First-principles data

Zr3Pt2PdZn3 in P31m, Hg substituting for Zn, 1 in 9 | HSE03 | mean density of states in a window of roughly ±0.4 eV centred on E_F 0.536 states/eV per atom